{"formula": "pristine (010) facet of β-phase Ga2O3", "case": "surface O atom (bonded to 2 Ga, and to Al of the adsorbate; level with the adsorbate-free surface's top heavy atom) beside reacted AlMe2Cl (split into CH3AlCl (on Ga and O) and CH3 (on Ga)), coverage 0.73 per nm²", "xc": "HSE06 ΔSCF on r2SCAN+rVV10 geometries", "remark": "its lab check passed, but had no case like this; the surface is metastable, as it has a lower form; other products may be lower", "O 1s core-level binding energy (CLBE, from the surface's pre-adsorption vacuum level, aligned to one measured peak) [eV]": 536.76, "XPS chemical shift of O 1s from the substrate component [eV]": 0.46}
{"formula": "clean Al(111)", "case": "O atom (bonded to N, and to Al of the surface) of intact adsorbed NO, coverage 0.91 per nm²", "xc": "RPBE ΔSCF on r2SCAN+rVV10 geometries", "remark": "its lab check passed, but had no case like this; at best metastable, as a reacted form is lower", "O 1s binding energy (referenced to the Fermi level, calibrated to one measured line) [eV]": 530.37}
{"formula": "α-cristobalite SiO2(101) with 4.9 single silanols per nm²", "case": "surface O atom (bonded to Si, and to Si of the adsorbate; 0.1 Å above the adsorbate-free surface's top heavy atom) beside the adsorbed product of the step O-SiH(NMe2)2* + NH3 → O-SiH(NH2)(NMe2)* + HNMe2 (earlier: SiH(NMe2)3 binds at O-H and loses NMe2 as HNMe2), coverage 0.61 per nm²", "xc": "PBEsol ΔSCF on r2SCAN+rVV10 geometries", "remark": "its lab check passed, but had no case like this; the product may have lower forms", "O 1s core-level binding energy (CLBE, from the surface's pre-adsorption vacuum level, aligned to one measured peak) [eV]": 537.97, "XPS chemical shift of O 1s from the substrate component [eV]": 0.03}
{"formula": "hydroxylated α-Al2O3(1-102), with 4.1 terminal OH and 4.1 bridging OH per nm²", "case": "surface O atom (bonded to H and Al, and to Si of the adsorbate; accepting an H bond from O, donating an H bond to Cl; 0.2 Å above the adsorbate-free surface's top heavy atom) beside reacted SiMe3Cl (split into C3H9Si (on O) and Cl (on Al)), coverage 0.82 per nm²", "xc": "PBEsol ΔSCF on r2SCAN+rVV10 geometries", "remark": "its lab check passed, but had no case like this; other products may be lower", "O 1s core-level binding energy (CLBE, from the surface's pre-adsorption vacuum level, aligned to one measured peak) [eV]": 537.81, "XPS chemical shift of O 1s from the substrate component [eV]": 1.95}
{"formula": "fluorinated m-HfO2(001) with 7.6 bridging F/nm²", "case": "O atom (bonded to C; one of 4 alike) of intact adsorbed Mo(CO)6, coverage 0.95 per nm²", "xc": "PBEsol ΔSCF on r2SCAN+rVV10 geometries", "remark": "its lab check passed, but had no case like this; one of several forms of this termination; the surface is metastable, as it has a lower form", "O 1s core-level binding energy (CLBE, from the surface's pre-adsorption vacuum level, aligned to one measured peak) [eV]": 539.84, "XPS chemical shift of O 1s from the substrate component [eV]": 3.32}
{"formula": "bare wurtzite ZnO(10-10)", "case": "surface O atom (bonded to 4 Zn; 0.2 Å below the adsorbate-free surface's top heavy atom) beside the adsorbed product of the step Si2Cl6 → SiCl3* + SiCl3* (SiCl3 = trichlorosilyl), coverage 0.75 per nm²", "xc": "r2SCAN ΔSCF on r2SCAN+rVV10 geometries", "remark": "its lab check passed, but had no case like this; the product may have lower forms", "O 1s core-level binding energy (CLBE, from the surface's pre-adsorption vacuum level, aligned to one measured peak) [eV]": 534.89, "XPS chemical shift of O 1s from the substrate component [eV]": -0.58, "O 1s BE shift from the substrate line (initial-state part only) [eV]": -0.61, "ΔBE_final(O 1s) vs. substrate peak [eV]": 0.03}
{"formula": "clean Cu2O(111) surface", "case": "surface O atom (bonded to 3 Cu, and to B of the adsorbate; 0.1 Å below the adsorbate-free surface's top heavy atom) beside reacted B2H6 (rearranged), coverage 0.81 per nm²", "xc": "HSE06 ΔSCF on r2SCAN+rVV10 geometries", "remark": "its lab check passed, but had no case like this; another termination may be more stable; the surface is metastable, as it has a lower form; includes a rearrangement of the slab; other products may be lower", "O 1s core-level binding energy (CLBE, from the surface's pre-adsorption vacuum level, aligned to one measured peak) [eV]": 536.87, "XPS chemical shift of O 1s from the substrate component [eV]": 1.20}
{"formula": "hydroxylated h-La2O3(0001) with 10.0 OH nm⁻²", "case": "surface O atom (bonded to H and 2 La, and to Ti of the adsorbate; 0.1 Å above the adsorbate-free surface's top heavy atom) beside the adsorbed product of the step O-Ti(NMe2)3* + H2O → O-Ti(NMe2)2(OH)* + HNMe2 (earlier: Ti(NMe2)4 binds at O-H and loses NMe2 as HNMe2), coverage 0.83 per nm²", "xc": "PBEsol ΔSCF on r2SCAN+rVV10 geometries", "remark": "its lab check passed, but had no case like this; one of several forms of this termination; the surface is metastable, as it has a lower form; the product may have lower forms; a little less sure, as it converged slowly", "O 1s core-level binding energy (CLBE, from the surface's pre-adsorption vacuum level, aligned to one measured peak) [eV]": 534.66}
{"formula": "TiN(001)/amorphous SiO2/TiN(001) with an excess of 1.7 O atoms nm⁻²", "case": "added O atom (bonded to 6 Ti at 2.15 to 2.27 Å; 4.2 Å into the electrode from the electrode's outer plane) at O on N's site (4.2 Å into the electrode from the electrode's outer plane) in a stack", "xc": "PBEsol ΔSCF on r2SCAN geometries", "remark": "atoms' shifts narrowly missed their lab check; one small model of the interface", "O 1s BE (vs. E_F, calibrated to one measured line) [eV]": 531.60}
{"formula": "clean In0.5Ga0.5As(110) surface", "case": "O atom (bonded to Mo, and to Ga of the surface) of intact adsorbed MoO2Cl2, coverage 0.69 per nm²", "xc": "HSE06 ΔSCF on r2SCAN+rVV10 geometries", "remark": "its lab check passed, but had no case like this; the alloy is an ordered stand-in; less sure, as electrons probably drifted into a level that the hole pulls down", "O 1s core-level binding energy (CLBE, from the surface's pre-adsorption vacuum level, aligned to one measured peak) [eV]": 535.95}
{"formula": "AlN(0001), with OH on three in four of the top Al atoms and H2O on the rest", "case": "surface O atom (bonded to 2 H and Al; donating an H bond to Br, donating an H bond to O; level with the adsorbate-free surface's top heavy atom) beside reacted HBr (split into Br (with no bond to the surface) and H (on O)), coverage 1.00 per nm²", "xc": "PBEsol ΔSCF on r2SCAN+rVV10 geometries", "remark": "its lab check passed, but had no case like this; the slab has an unscreened polarization field; the surface is metastable, as it has a lower form; the slab's own field lowers the top's lines by roughly 0.55 eV against the substrate's; other products may be lower", "O 1s core-level binding energy (CLBE, from the surface's pre-adsorption vacuum level, aligned to one measured peak) [eV]": 537.48}
{"formula": "hydroxylated anatase TiO2(001), with 4.7 terminal OH per nm²", "case": "surface O atom (bonded to H and 2 Ti, and to Ti of the adsorbate; donating an H bond to O; 1.2 Å below the adsorbate-free surface's top heavy atom) beside the adsorbed product of the step O-H* + Ti(OEt)4 → O-Ti(OEt)3* + EtOH, coverage 0.78 per nm²", "xc": "PBEsol ΔSCF on r2SCAN+rVV10 geometries", "remark": "its lab check passed, but had no case like this; the real surface's full reconstruction is left out; the product may have lower forms", "O 1s core-level binding energy (CLBE, from the surface's pre-adsorption vacuum level, aligned to one measured peak) [eV]": 536.96, "XPS chemical shift of O 1s from the substrate component [eV]": 1.28}